First-principles data

## ScAl$_3$C$_3$ [P6$_3$/mmc, hexagonal], [0001] axis strained uniaxially by +1%
HSE03 results
theoretical minimum direct band gap: 2.171 eV

## YInGa$_2$O$_6$ [R3, rhombohedral]
MACE-MPA-0 (machine-learned potential) results
C$_{44}$: 60.29 GPa
polycrystalline Poisson's ratio ν (Hill average): 0.326
speed of sound (longitudinal, polycrystalline): 6.391 km s⁻¹
polycrystalline shear wave velocity: 3.247 km s⁻¹
Debye temperature Θ$_D$ from the average sound velocity: 473.2 K

## B2 PdIn
DFT (PBEsol) results
mean atomic volume: 17.1 Å³ per atom

## anatase TiO2 [I41/amd], +1% biaxial strain in the (001) plane
PET-MAD-S 1.6+D3(BJ) (machine-learned potential) results
strain energy E$_s$: 2.067 meV per atom
half-trace of the in-plane stress tensor (compression negative): 2.949 GPa

## LaScS3 [R3m], at 4.5 GPa
DFT (PBE) results
mean atomic volume: 23.1 Å³ per atom

## diamond cubic Si [Fd$\bar{3}$m, cubic]
PBE0 results
theoretical E$_{gap}$: 1.81 eV
expt.: band gap = 1.11 eV (298 K)

## filled skutterudite LaRu$_4$As$_{12}$
PW91 results
remark: doubtful
electronic density of states near the Fermi level (within about 0.4 eV): 0.258 states/eV per atom

## K$_3$HoV$_2$Se$_8$ [P2$_1$, monoclinic]
DFT (PBE) results
mean atomic volume: 30.5 Å³ per atom